Crystal & Symmetry & Theory & Volume [Å³ per atom] \\
\hline
Cs2CuAlCl5F & P-1, No. 2 & HSE & 35 \\
Sc2TiTa2S & P4/nmm, No. 129 & GGA-PBEsol & 19 \\